HSE run on N vacancy near the interface of SiO₂ deposited on the polar faces of Al₀.₂₅Ga₀.₇₅N, 0.7 Å into the Al0.25Ga0.75N from interface 2, the N face, (000-1), of Al0.25Ga0.75N against SiO2, at a site bonded to 1 Al + 2 Ga + 1 Si (remark: one site in one model; a metastable level; the defect moves or rebonds away from this site; includes a wider rearrangement of the stack; its rebonding leaves an atom further out short of a bond; this method missed its lab check) finished: E(+3/+2) − EV, with EV of Al₀.₂₅Ga₀.₇₅N = 2.09 eV, distance below the Al₀.₂₅Ga₀.₇₅N CBM of the Fermi level at which charge states +3 and +2 have equal formation energy = 1.63 eV, E(+3/+2) − EV, with EV of amorphous SiO₂ = 2.97 eV, separation between the amorphous SiO₂ conduction-band edge and the +3/+2 trap level, EC − Et = 4.50 eV, E(+2/+1) − EV, with EV of Al₀.₂₅Ga₀.₇₅N = 0.62 eV, distance below the Al₀.₂₅Ga₀.₇₅N CBM of the Fermi level at which charge states +2 and +1 have equal formation energy = 3.10 eV
HSE run on an O vacancy near the interface of Al2O3 on Al0.25Ga0.75N(0001), 3.1 Å into the amorphous Al2O3 from interface 1, the Ga face, (0001), of Al0.25Ga0.75N against Al2O3, at a site bonded to 3 Al (remark: one site in one model; not converged with the cell's size; a lower structure may be missing; this method missed its lab check) finished: E(+2/0) − EV, with EV of Al₀.₂₅Ga₀.₇₅N = 3.01 eV, distance below the Al₀.₂₅Ga₀.₇₅N CBM of the Fermi level at which charge states +2 and 0 have equal formation energy = 0.70 eV, E(+2/0) − EV, with EV of amorphous Al₂O₃ = 3.48 eV, separation between the amorphous Al₂O₃ conduction-band edge and the +2/0 trap level, EC − Et = 1.96 eV
HISS run on N vacancy near the interface of Si₃N₄ deposited on the polar faces of Al₀.₂₅Ga₀.₇₅N, 3.9 Å into the Al0.25Ga0.75N from interface 1, the metal face, (0001), of Al0.25Ga0.75N against Si3N4 (remark: one site in one model; the same calculation in HSE06 missed its lab check) finished: E(+3/+1) − EV, with EV of Al₀.₂₅Ga₀.₇₅N = 1.06 eV, E(+1/0) − EV, with EV of Al₀.₂₅Ga₀.₇₅N = 3.55 eV, E(0/-1) − EV, with EV of Al₀.₂₅Ga₀.₇₅N = 3.84 eV